Relaxed structures from a DFT study of vanadium (V, which isn't a vacancy) on Al's site in Al2O3 (R-3c)

They can include metastable forms and reference structures, such as a clean host or a free molecule. Learned potentials proposed many of the starting structures, and made any amorphous part.

A periodic cell (Al75O114V, charge -1, net moment 3 μB), relaxed in HSE06:
190
Lattice="4.7596 10.9917 -4.3321 7.1393 -9.6178 -4.3321 -11.8989 -1.374 -4.3321" pbc="T T T"
Al -0.003 0 -11.076
Al -0.005 -2.747 -10.589
Al -2.378 1.369 -10.589
Al 2.381 1.372 -10.591
O -3.111 -5.389 -9.751
O -0.917 -4.143 -9.777
O -3.104 -2.866 -9.768
O -0.726 -1.255 -9.768
O -3.309 -0.001 -9.768
O 1.464 0 -9.751
O -0.713 1.277 -9.777
O 1.648 -2.858 -9.748
O 4.031 -1.259 -9.748
O 6.217 0.003 -9.749
O 4.031 1.263 -9.748
O -3.109 2.856 -9.748
O 1.653 2.853 -9.747
O -0.926 4.12 -9.747
O -3.118 5.374 -9.743
Al -4.759 -5.496 -8.901
Al 0.001 -5.494 -8.906
Al -2.38 -1.374 -8.883
Al 2.38 -1.373 -8.901
Al 7.139 -1.374 -8.906
Al -4.76 2.748 -8.9
Al -0.002 2.747 -8.906
Al 4.758 2.749 -8.904
Al -2.394 6.862 -8.903
Al -4.759 -8.245 -8.424
Al -2.377 -4.13 -8.437
Al 2.377 -4.119 -8.419
Al -4.768 0.002 -8.437
Al 0.006 0.006 -8.437
Al 4.761 0.001 -8.424
Al 9.519 0 -8.434
Al -2.381 4.118 -8.419
Al 2.376 4.117 -8.424
Al -4.761 8.247 -8.421
O -1.594 -2.687 -7.667
O -3.91 -1.398 -7.667
O -1.635 -0.037 -7.667
O -3.833 -9.619 -7.586
O -6.412 -8.356 -7.585
O -1.652 -8.356 -7.581
O -4.033 -6.765 -7.58
O 0.726 -6.755 -7.578
O -6.219 -5.504 -7.586
O -1.459 -5.506 -7.586
O 3.302 -5.485 -7.571
O -4.034 -4.246 -7.587
O 0.733 -4.238 -7.58
O 5.492 -4.232 -7.579
O -6.416 -2.638 -7.58
O 3.117 -2.634 -7.586
O 7.868 -2.637 -7.585
O 0.935 -1.37 -7.587
O 5.683 -1.375 -7.586
O 10.443 -1.374 -7.592
O -6.419 -0.105 -7.586
O 3.115 -0.11 -7.58
O 7.867 -0.113 -7.592
O -4.04 1.495 -7.587
O 0.739 1.489 -7.586
O 5.488 1.49 -7.586
O 10.248 1.487 -7.592
O 3.303 2.748 -7.581
O 8.061 2.748 -7.585
O -6.222 2.753 -7.58
O -1.456 2.753 -7.58
O -4.037 4.016 -7.585
O 0.728 4.007 -7.578
O 5.486 4.012 -7.578
O -6.41 5.609 -7.586
O -1.66 5.602 -7.571
O 3.107 5.601 -7.58
O -3.841 6.872 -7.579
O -6.41 8.133 -7.585
O -1.654 8.129 -7.577
O -4.028 9.73 -7.578
O 0.912 6.849 -7.545
Al -7.139 -6.873 -6.736
Al -2.383 -6.871 -6.736
Al 2.375 -6.86 -6.729
Al -4.747 -2.746 -6.733
Al -0.008 -2.738 -6.733
Al 4.762 -2.746 -6.736
Al 9.52 -2.745 -6.744
Al -7.139 1.378 -6.736
Al -2.384 1.362 -6.733
Al 2.383 1.372 -6.736
Al 7.141 1.372 -6.744
Al -4.763 5.497 -6.736
Al -0.006 5.486 -6.729
Al 4.757 5.498 -6.739
Al -2.376 9.619 -6.739
Al 2.383 -9.61 -6.26
Al -4.765 -5.491 -6.252
Al -0.003 -5.49 -6.26
Al 4.763 -5.497 -6.256
Al -7.133 -1.374 -6.26
V -2.38 -1.374 -6.256
Al 2.378 -1.381 -6.252
Al 7.143 -1.37 -6.257
Al -9.521 2.748 -6.258
Al -4.752 2.75 -6.252
Al -0.003 2.743 -6.26
Al 4.761 2.75 -6.258
Al -2.38 6.873 -6.256
Al 2.372 6.868 -6.26
Al 7.137 6.868 -6.256
O 4.033 -9.729 -5.417
O 1.647 -8.131 -5.405
O 6.413 -8.133 -5.417
O -0.921 -6.872 -5.415
O 3.839 -6.865 -5.407
O -3.112 -5.63 -5.41
O 1.651 -5.613 -5.41
O 6.414 -5.609 -5.415
O -5.541 -4.037 -5.419
O -0.729 -4.017 -5.415
O 4.044 -4.014 -5.411
O -3.404 -2.879 -5.365
O 1.507 -2.78 -5.419
O -8.066 -2.745 -5.41
O 6.22 -2.746 -5.416
O -10.245 -1.482 -5.405
O -5.494 -1.482 -5.415
O -0.564 -1.508 -5.365
O 4.034 -1.488 -5.415
O -7.87 0.112 -5.415
O 1.672 0.12 -5.41
O 6.39 0.118 -5.445
O -3.172 0.265 -5.365
O -10.44 1.373 -5.415
O -5.7 1.388 -5.41
O -0.916 1.377 -5.415
O 3.842 1.379 -5.415
O -7.875 2.638 -5.415
O 1.652 2.638 -5.415
O 6.408 2.641 -5.419
O -3.106 2.695 -5.419
O -5.488 4.237 -5.415
O -0.723 4.236 -5.41
O 4.03 4.233 -5.415
O -3.306 5.509 -5.411
O 1.459 5.492 -5.405
O 6.214 5.494 -5.415
O -0.734 6.757 -5.407
O 4.029 6.757 -5.417
O 1.65 8.357 -5.417
O 6.414 8.352 -5.407
O 3.837 9.616 -5.417
Al 4.76 -8.244 -4.574
Al -2.383 -4.133 -4.572
Al 2.394 -4.131 -4.571
Al -9.517 0.001 -4.572
Al -4.768 0.008 -4.572
Al 0.011 0.003 -4.571
Al 4.761 -0.001 -4.574
Al -2.379 4.139 -4.571
Al 2.38 4.12 -4.572
Al 4.759 8.244 -4.574
Al 2.378 -6.873 -4.089
Al -4.761 -2.772 -4.091
Al 0.022 -2.737 -4.091
Al 4.764 -2.747 -4.087
Al -7.142 1.379 -4.092
Al -2.4 1.387 -4.091
Al 2.385 1.373 -4.092
Al 0.004 5.496 -4.089
Al 4.758 5.497 -4.092
O -1.651 -2.866 -3.251
O -4.036 -1.26 -3.251
O -1.452 0.003 -3.251
O 3.105 5.382 -3.254
O 3.109 -5.388 -3.247
O 0.927 -4.123 -3.244
O 3.118 -2.865 -3.238
O 0.752 -1.26 -3.213
O -6.222 0.004 -3.248
O 3.306 0.001 -3.246
O -4.044 1.282 -3.213
O 0.735 1.265 -3.248
O -1.652 2.864 -3.244
O 3.108 2.861 -3.248
O 0.922 4.119 -3.246
Al -2.38 -1.374 -2.426
Al 2.391 -1.375 -2.397
Al -0.001 2.744 -2.407
Al 0.005 -0.006 -1.928

A periodic cell (Al75O114V, net moment 2 μB), relaxed in HSE06:
190
Lattice="4.7596 10.9917 -4.3321 7.1393 -9.6178 -4.3321 -11.8989 -1.374 -4.3321" pbc="T T T"
Al 0 0 -11.073
Al 0 -2.747 -10.591
Al -2.379 1.374 -10.588
Al 2.378 1.375 -10.588
O 1.652 -2.855 -9.75
O -0.727 -1.263 -9.752
O -3.113 -5.38 -9.748
O -0.924 -4.119 -9.748
O -3.109 -2.858 -9.746
O 4.031 -1.264 -9.747
O -3.303 0.001 -9.746
O 1.458 0 -9.748
O 6.214 -0.001 -9.737
O -0.726 1.262 -9.75
O 4.024 1.26 -9.737
O -3.11 2.859 -9.746
O 1.651 2.861 -9.746
O -0.924 4.116 -9.748
O -3.11 5.381 -9.748
Al -4.762 -5.495 -8.905
Al -0.001 -5.492 -8.908
Al -2.377 -1.371 -8.909
Al 2.381 -1.374 -8.906
Al 7.141 -1.376 -8.902
Al -4.764 2.749 -8.909
Al 0.001 2.746 -8.905
Al 4.757 2.748 -8.902
Al -2.382 6.867 -8.908
Al -4.76 -8.244 -8.423
Al -2.381 -4.122 -8.425
Al 2.381 -4.12 -8.426
Al -4.759 0 -8.422
Al 0.006 -0.001 -8.429
Al 4.76 0 -8.418
Al 9.519 0 -8.418
Al -2.379 4.121 -8.425
Al 2.38 4.121 -8.423
Al -4.761 8.244 -8.426
O -3.838 -9.618 -7.582
O -6.41 -8.356 -7.58
O -1.659 -8.353 -7.58
O -4.032 -6.759 -7.58
O 0.728 -6.754 -7.58
O -6.219 -5.499 -7.584
O -1.458 -5.493 -7.579
O 3.303 -5.492 -7.58
O -4.032 -4.237 -7.582
O 0.73 -4.233 -7.583
O 5.489 -4.233 -7.582
O -6.418 -2.644 -7.597
O -1.647 -2.638 -7.582
O 3.109 -2.636 -7.584
O 7.867 -2.636 -7.58
O -3.837 -1.375 -7.577
O 0.926 -1.375 -7.584
O 5.682 -1.374 -7.579
O 10.442 -1.373 -7.58
O -6.411 -0.111 -7.577
O -1.64 -0.115 -7.597
O 3.109 -0.113 -7.58
O 7.868 -0.112 -7.578
O -4.03 1.486 -7.577
O 0.733 1.486 -7.584
O 5.488 1.486 -7.578
O 10.248 1.486 -7.579
O -1.454 2.749 -7.582
O 3.303 2.749 -7.58
O 8.062 2.748 -7.578
O -6.22 2.759 -7.597
O -4.03 4.015 -7.582
O 0.73 4.01 -7.58
O 5.488 4.01 -7.579
O -6.411 5.611 -7.584
O -1.652 5.606 -7.579
O 3.109 5.607 -7.582
O -3.838 6.871 -7.583
O 0.925 6.862 -7.58
O -6.411 8.133 -7.584
O -1.654 8.13 -7.58
O -4.034 9.729 -7.58
Al -7.141 -6.871 -6.739
Al -2.381 -6.868 -6.737
Al 2.38 -6.859 -6.729
Al -4.769 -2.76 -6.745
Al 0.008 -2.75 -6.74
Al 4.759 -2.748 -6.741
Al 9.519 -2.746 -6.739
Al -7.145 1.389 -6.745
Al -2.364 1.372 -6.745
Al 2.381 1.373 -6.739
Al 7.139 1.374 -6.736
Al -4.761 5.504 -6.74
Al -0.001 5.494 -6.737
Al 4.76 5.496 -6.741
Al -2.389 9.612 -6.729
Al -4.76 -5.505 -6.257
Al -0.002 -5.496 -6.259
Al 4.762 -5.495 -6.256
Al -7.162 -1.38 -6.269
Al -2.363 -1.391 -6.269
Al 2.381 -1.374 -6.259
Al 7.139 -1.375 -6.256
Al 4.759 2.749 -6.256
Al -9.527 2.753 -6.257
Al -4.754 2.771 -6.269
Al 0.009 2.753 -6.257
Al -2.378 6.868 -6.259
Al 2.38 6.868 -6.256
Al 7.139 6.869 -6.259
Al 2.38 -9.618 -6.229
O 4.033 -9.732 -5.405
O 1.652 -8.129 -5.405
O 6.41 -8.131 -5.415
O -0.922 -6.871 -5.415
O 3.839 -6.862 -5.405
O -3.107 -5.61 -5.415
O 1.649 -5.607 -5.415
O 6.412 -5.607 -5.414
O -5.488 -4.036 -5.412
O -0.728 -4.011 -5.416
O 4.03 -4.01 -5.416
O -8.072 -2.755 -5.419
O 1.461 -2.75 -5.418
O -3.304 -2.749 -5.412
O 6.216 -2.75 -5.418
O -5.53 -1.563 -5.444
O -10.249 -1.486 -5.416
O -0.717 -1.491 -5.419
O 4.029 -1.487 -5.42
O -7.868 0.114 -5.412
O -3.021 0.114 -5.444
O 1.654 0.112 -5.416
O 6.412 0.112 -5.414
O -10.444 1.374 -5.415
O -5.728 1.449 -5.444
O -0.9 1.387 -5.412
O 3.839 1.373 -5.414
O -7.89 2.649 -5.412
O -3.107 2.635 -5.412
O 1.657 2.638 -5.416
O 6.41 2.635 -5.414
O -5.489 4.247 -5.419
O -0.727 4.236 -5.415
O 4.03 4.236 -5.418
O -3.302 5.497 -5.416
O 1.457 5.495 -5.414
O 6.217 5.498 -5.42
O -0.728 6.759 -5.415
O 4.031 6.759 -5.416
O 1.657 8.351 -5.405
O 6.407 8.354 -5.418
O 3.839 9.619 -5.415
Al 4.761 -8.241 -4.57
Al -2.378 -4.124 -4.572
Al 2.379 -4.123 -4.573
Al -9.521 0 -4.572
V -4.759 0 -4.587
Al 0.004 -0.001 -4.576
Al 4.761 -0.004 -4.577
Al -2.379 4.124 -4.572
Al 2.381 4.124 -4.573
Al 4.759 8.245 -4.573
Al 2.38 -6.87 -4.086
Al -4.762 -2.768 -4.091
Al 4.756 -2.753 -4.097
Al 0.001 -2.749 -4.094
Al -7.156 1.387 -4.091
Al -2.361 1.382 -4.091
Al 2.38 1.375 -4.093
Al 0 5.496 -4.091
Al 4.757 5.502 -4.097
O 0.922 -4.122 -3.252
O 3.106 -2.862 -3.251
O 0.728 -1.263 -3.251
O 3.298 -0.002 -3.25
O 3.106 2.862 -3.25
O 3.106 5.387 -3.252
O 3.107 -5.384 -3.248
O -1.649 -2.862 -3.248
O -4.028 -1.299 -3.21
O -6.25 0.016 -3.21
O -1.454 -0.001 -3.248
O -4.001 1.283 -3.21
O 0.731 1.262 -3.247
O -1.645 2.866 -3.247
O 0.922 4.123 -3.248
Al -2.37 -1.379 -2.397
Al 2.374 -1.379 -2.408
Al 0.003 2.749 -2.405
Al 0.001 0.002 -1.927

A periodic cell (Al75O114V, charge +1, net moment 1 μB), relaxed in HSE06:
190
Lattice="4.7596 10.9917 -4.3321 7.1393 -9.6178 -4.3321 -11.8989 -1.374 -4.3321" pbc="T T T"
Al -0.002 -0.002 -11.072
Al 0 -2.749 -10.591
Al -2.378 1.374 -10.59
Al 2.371 1.373 -10.582
O -3.105 -5.385 -9.745
O -0.919 -4.126 -9.748
O -3.107 -2.862 -9.747
O 1.652 -2.864 -9.748
O -0.729 -1.263 -9.749
O 4.031 -1.265 -9.748
O -3.303 0.001 -9.745
O 1.457 -0.003 -9.747
O 6.214 -0.003 -9.743
O -0.729 1.261 -9.746
O 4.029 1.261 -9.747
O -3.107 2.86 -9.748
O 1.649 2.862 -9.743
O -0.923 4.123 -9.748
O -3.109 5.386 -9.749
Al -4.76 -5.496 -8.905
Al 0.008 -5.492 -8.908
Al -2.378 -1.375 -8.916
Al 2.379 -1.377 -8.904
Al 7.14 -1.379 -8.899
Al -4.757 2.748 -8.924
Al 0 2.748 -8.907
Al 4.752 2.749 -8.898
Al -2.387 6.872 -8.908
Al -4.761 -8.242 -8.42
Al -2.375 -4.128 -8.428
Al 2.385 -4.122 -8.424
Al -4.757 0 -8.427
Al 0.004 -0.002 -8.426
Al 4.757 -0.001 -8.413
Al 9.52 -0.001 -8.414
Al -2.373 4.131 -8.433
Al 2.378 4.122 -8.418
Al -4.763 8.244 -8.425
O -3.841 -9.62 -7.581
O -6.412 -8.355 -7.582
O -1.673 -8.354 -7.572
O -4.034 -6.757 -7.579
O 0.737 -6.774 -7.591
O -6.217 -5.492 -7.58
O -1.452 -5.505 -7.584
O 3.305 -5.5 -7.583
O -4.026 -4.237 -7.583
O 0.733 -4.244 -7.584
O 5.488 -4.233 -7.581
O -6.412 -2.63 -7.581
O -1.647 -2.642 -7.583
O 3.11 -2.637 -7.583
O 7.87 -2.636 -7.581
O -3.836 -1.374 -7.577
O 0.924 -1.377 -7.583
O 5.683 -1.374 -7.579
O 10.442 -1.376 -7.582
O -6.409 -0.102 -7.57
O -1.651 -0.114 -7.58
O 3.108 -0.113 -7.581
O 7.868 -0.112 -7.581
O -4.021 1.486 -7.573
O 0.727 1.486 -7.58
O 5.488 1.486 -7.58
O 10.246 1.486 -7.581
O -6.209 2.739 -7.571
O 3.302 2.748 -7.579
O 8.061 2.748 -7.581
O -1.453 2.757 -7.586
O -4.027 4.018 -7.588
O 0.729 4.011 -7.579
O 5.487 4.01 -7.578
O -6.409 5.607 -7.581
O -1.65 5.613 -7.583
O 3.108 5.609 -7.58
O -3.834 6.876 -7.583
O 0.924 6.867 -7.578
O -6.412 8.131 -7.582
O -1.648 8.139 -7.585
O -4.033 9.733 -7.584
Al -4.756 -2.761 -6.757
Al -7.177 1.378 -6.773
Al -2.354 1.387 -6.761
Al -7.14 -6.868 -6.743
Al -2.391 -6.863 -6.728
Al 2.377 -6.851 -6.72
Al 0.01 -2.753 -6.742
Al 4.76 -2.748 -6.739
Al 9.52 -2.748 -6.74
Al 2.379 1.373 -6.742
Al 7.14 1.373 -6.739
Al -4.76 5.511 -6.742
Al 0 5.494 -6.735
Al 4.758 5.497 -6.739
Al -2.397 9.602 -6.724
Al -4.763 -5.498 -6.258
Al -0.006 -5.496 -6.255
Al 4.764 -5.492 -6.253
Al -7.166 -1.377 -6.274
Al -2.364 -1.403 -6.28
Al 2.381 -1.376 -6.259
Al 7.14 -1.375 -6.255
Al 4.758 2.748 -6.256
Al -9.525 2.753 -6.257
Al -4.723 2.791 -6.299
Al 0.009 2.754 -6.259
Al -2.376 6.865 -6.257
Al 2.381 6.869 -6.255
Al 7.138 6.871 -6.259
Al 2.373 -9.617 -6.198
O 4.031 -9.728 -5.415
O 1.649 -8.128 -5.41
O 6.411 -8.131 -5.417
O -0.923 -6.871 -5.416
O 3.835 -6.87 -5.417
O -3.111 -5.606 -5.414
O 1.647 -5.609 -5.416
O 6.413 -5.608 -5.413
O -5.49 -4.005 -5.417
O -0.73 -4.01 -5.417
O 4.03 -4.01 -5.415
O 1.457 -2.75 -5.418
O -8.065 -2.745 -5.417
O -3.309 -2.747 -5.411
O 6.217 -2.747 -5.413
O -10.248 -1.485 -5.418
O -5.498 -1.492 -5.427
O -0.728 -1.49 -5.419
O 4.03 -1.486 -5.415
O -7.856 0.124 -5.408
O -3.087 0.091 -5.408
O 1.652 0.11 -5.416
O 6.412 0.114 -5.411
O -10.438 1.374 -5.414
O -5.633 1.358 -5.411
O -0.921 1.373 -5.419
O 3.838 1.374 -5.413
O -7.849 2.621 -5.417
O -3.101 2.628 -5.416
O 1.652 2.635 -5.416
O 6.411 2.635 -5.412
O -5.481 4.225 -5.419
O -0.727 4.234 -5.415
O 4.033 4.233 -5.409
O -3.302 5.494 -5.418
O 1.458 5.498 -5.413
O 6.216 5.495 -5.413
O -0.728 6.758 -5.415
O 4.031 6.758 -5.414
O 1.649 8.361 -5.42
O 6.41 8.357 -5.416
O 3.837 9.621 -5.415
Al 4.763 -8.239 -4.569
Al -2.376 -4.125 -4.571
Al 2.379 -4.121 -4.573
Al -9.532 -0.006 -4.571
V -4.764 0.04 -4.572
Al 0.005 -0.009 -4.577
Al 4.758 -0.002 -4.582
Al -2.375 4.13 -4.571
Al 2.377 4.124 -4.576
Al 4.76 8.244 -4.573
Al 2.379 -6.868 -4.08
Al -4.761 -2.782 -4.092
Al -0.001 -2.751 -4.093
Al 4.757 -2.749 -4.093
Al -7.201 1.386 -4.061
Al -2.335 1.396 -4.088
Al 2.371 1.371 -4.1
Al 0.001 5.496 -4.088
Al 4.761 5.497 -4.091
O -1.656 -2.856 -3.251
O 3.107 -2.859 -3.25
O 0.725 -1.262 -3.252
O -1.462 -0.001 -3.253
O 0.724 1.261 -3.251
O 3.095 2.858 -3.254
O 3.107 -5.383 -3.249
O 0.921 -4.123 -3.25
O -4.05 -1.259 -3.244
O -6.238 0.016 -3.225
O 3.299 0.003 -3.248
O -3.999 1.264 -3.234
O -1.642 2.868 -3.247
O 0.924 4.124 -3.247
O 3.113 5.379 -3.243
Al -2.364 -1.375 -2.392
Al 2.373 -1.379 -2.41
Al 0.007 2.751 -2.402
Al 0.002 0.004 -1.926

A periodic cell (Al75O114V, charge +2), relaxed in HSE06:
190
Lattice="4.7596 10.9917 -4.3321 7.1393 -9.6178 -4.3321 -11.8989 -1.374 -4.3321" pbc="T T T"
Al -0.001 0 -11.084
Al 0.006 -2.753 -10.597
Al -2.379 1.382 -10.597
Al 2.374 1.376 -10.588
O -0.919 4.13 -9.751
O -3.104 5.389 -9.753
O -3.112 -5.38 -9.744
O -0.924 -4.117 -9.74
O -3.11 -2.862 -9.75
O 1.65 -2.865 -9.746
O -0.726 -1.262 -9.75
O 4.028 -1.265 -9.742
O -3.304 0.002 -9.75
O 1.455 -0.004 -9.744
O 6.215 -0.003 -9.75
O -0.733 1.259 -9.74
O 4.026 1.26 -9.743
O -3.105 2.862 -9.746
O 1.65 2.864 -9.746
Al -2.38 -1.374 -8.975
Al -4.769 -5.495 -8.909
Al 0.005 -5.501 -8.913
Al 2.383 -1.382 -8.909
Al 7.136 -1.375 -8.906
Al 4.761 2.744 -8.902
Al -4.755 2.755 -8.909
Al 0.001 2.755 -8.913
Al -2.394 6.869 -8.907
Al -4.759 -8.237 -8.415
Al -2.387 -4.143 -8.446
Al 2.392 -4.131 -8.437
Al -4.775 0.017 -8.446
Al 0.021 0.004 -8.446
Al 4.753 -0.002 -8.415
Al 9.519 0 -8.422
Al -2.379 4.138 -8.437
Al 2.383 4.104 -8.42
Al -4.762 8.243 -8.422
O -3.84 -9.615 -7.579
O -6.41 -8.354 -7.581
O -1.656 -8.354 -7.578
O 0.73 -6.766 -7.581
O -4.029 -6.745 -7.578
O -6.213 -5.481 -7.578
O -1.453 -5.488 -7.576
O 3.309 -5.508 -7.593
O 0.743 -4.257 -7.591
O -4.022 -4.212 -7.567
O 5.485 -4.228 -7.585
O -6.438 -2.637 -7.591
O -1.633 -2.62 -7.59
O 3.093 -2.64 -7.578
O 7.867 -2.633 -7.586
O -3.833 -1.398 -7.59
O 0.898 -1.377 -7.567
O 5.679 -1.374 -7.581
O 10.442 -1.373 -7.584
O -6.407 -0.12 -7.576
O -1.675 -0.104 -7.59
O 3.095 -0.117 -7.578
O 7.868 -0.113 -7.584
O -4.017 1.467 -7.567
O 0.719 1.486 -7.576
O 5.486 1.482 -7.579
O 10.246 1.486 -7.584
O -6.207 2.739 -7.578
O 3.303 2.743 -7.578
O 8.064 2.747 -7.586
O -1.446 2.772 -7.591
O -4.021 3.999 -7.578
O 0.734 4.015 -7.581
O 5.491 4.003 -7.58
O -6.41 5.605 -7.581
O -1.645 5.62 -7.593
O 3.115 5.602 -7.574
O -3.842 6.865 -7.585
O 0.936 6.888 -7.605
O -6.413 8.13 -7.586
O -1.679 8.137 -7.573
O -4.039 9.731 -7.58
Al -4.833 -2.764 -6.778
Al 0.05 -2.803 -6.778
Al 9.519 -2.748 -6.752
Al -2.358 1.445 -6.778
Al 7.139 1.374 -6.752
Al -7.134 -6.866 -6.747
Al -2.378 -6.868 -6.739
Al 2.382 -6.873 -6.742
Al 4.753 -2.745 -6.747
Al -7.14 1.371 -6.739
Al 2.377 1.375 -6.739
Al -4.76 5.489 -6.747
Al 0.001 5.5 -6.742
Al 4.767 5.475 -6.721
Al -2.402 9.621 -6.721
Al -4.751 -5.499 -6.257
Al 0.004 -5.516 -6.26
Al 4.76 -5.49 -6.255
Al -7.16 -1.368 -6.26
Al 2.377 -1.365 -6.257
Al 7.131 -1.377 -6.265
Al -4.767 2.741 -6.257
Al 4.76 2.743 -6.255
Al -9.516 2.751 -6.255
Al 0.015 2.762 -6.26
Al -2.386 6.868 -6.255
Al 7.143 6.866 -6.255
Al 2.375 -9.622 -6.232
V -2.38 -1.374 -6.227
Al 2.385 6.868 -6.232
O -3.206 -2.707 -5.458
O -0.813 -1.422 -5.457
O -3.122 0.007 -5.457
O 4.032 -9.732 -5.425
O 1.653 -8.132 -5.42
O 6.408 -8.129 -5.418
O -0.923 -6.869 -5.41
O 3.837 -6.874 -5.427
O -3.099 -5.595 -5.412
O 1.651 -5.607 -5.419
O 6.409 -5.604 -5.41
O -5.457 -3.985 -5.41
O -0.72 -3.987 -5.42
O 4.023 -4.008 -5.421
O -8.062 -2.749 -5.419
O 1.419 -2.733 -5.41
O 6.212 -2.745 -5.414
O -10.25 -1.488 -5.42
O -5.474 -1.505 -5.42
O 4.021 -1.487 -5.419
O -7.868 0.112 -5.41
O 1.635 0.114 -5.412
O 6.414 0.11 -5.408
O -10.442 1.379 -5.411
O -5.676 1.359 -5.412
O -0.947 1.371 -5.42
O 3.833 1.371 -5.414
O -7.864 2.634 -5.414
O -3.103 2.596 -5.41
O 1.65 2.635 -5.41
O 6.415 2.636 -5.412
O -5.483 4.226 -5.419
O -0.73 4.234 -5.419
O 4.034 4.231 -5.411
O -3.301 5.489 -5.421
O 1.456 5.498 -5.42
O 6.22 5.495 -5.41
O -0.726 6.76 -5.427
O 4.034 6.758 -5.418
O 1.652 8.358 -5.425
O 6.406 8.358 -5.427
O 3.834 9.618 -5.425
Al 4.759 -8.241 -4.574
Al 2.387 -4.134 -4.575
Al -9.524 0 -4.57
Al 4.752 -0.002 -4.581
Al -2.374 4.134 -4.575
Al 2.381 4.125 -4.57
Al 4.761 8.242 -4.574
Al -2.335 -4.178 -4.526
Al -4.831 -0.012 -4.526
Al 0.025 0.067 -4.526
Al 2.381 -6.871 -4.09
Al 4.744 -2.755 -4.105
Al -7.157 1.38 -4.088
Al 2.393 1.386 -4.088
Al 0 5.498 -4.09
Al 4.764 5.491 -4.083
Al -4.824 -2.757 -4.039
Al 0.04 -2.798 -4.039
Al -2.357 1.434 -4.039
O 3.114 -5.385 -3.253
O -1.637 -2.852 -3.273
O 3.094 -2.861 -3.261
O -4.032 -1.278 -3.273
O 0.705 -1.259 -3.272
O -1.472 0.009 -3.273
O -4.022 1.241 -3.272
O 0.932 -4.148 -3.241
O -6.226 -0.004 -3.242
O 3.294 0.002 -3.249
O 0.729 1.271 -3.242
O -1.634 2.881 -3.241
O 3.112 2.863 -3.246
O 0.927 4.128 -3.248
O 3.112 5.385 -3.247
Al -2.38 -1.374 -2.401
Al 2.375 -1.375 -2.409
Al 0.014 2.765 -2.389
Al -0.002 0.006 -1.9
